First-principles data

At the DFT-r2SCAN level, the HfOs/Si(110) metal-semiconductor junction shows a specific interfacial energy of 1.08 J/m^2. According to r2SCAN with HSE06 band edges, the YIn3/c-BN(110) metal-semiconductor junction (remark: this method failed its lab check) has an n-SBH of 2.44 eV and a p-SBH of 3.34 eV. At the r2SCAN+rVV10 level, TaN(10−10) (tungsten carbide structure) covered by Ta(110) shows an interfacial separation of 1.73 Å. According to r2SCAN+rVV10, a hexagonal C(0001)/tetragonal In(101) stack has a W_sep of 0.35 J/m^2, a shortest distance across the interface of 3.62 Å and a work function difference (C minus In) of 0.23 eV. According to r2SCAN+rVV10, a cubic NdS(100)/monoclinic Y2SiO5(10-1) stack has a shortest distance across the interface of 2.40 Å and an interfacial dipole of 0.31 eV. At the DFT-r2SCAN level, crystalline ZrN on a-HfSiO4, with 7 O/nm² at the interface (remark: a learned potential made the glass) shows a work function of the separated electrode of 4.580 eV. At the r2SCAN+rVV10 level, a hexagonal LaCu2(10-10)/tetragonal GeO2(100) stack (remark: this method failed a lab check: work of separation) shows a W_sep of 2.44 J/m^2. At the r2SCAN+rVV10 level, MgO(001) (rock salt structure) covered by Hf(0001) (remark: this method failed a lab check: a work of adhesion's change between two substrates) shows a W_sep of 1.17 J/m^2, a work of adhesion (limited to the metal's work of cohesion) of 1.17 J/m^2 and a contact angle θ of 117 °.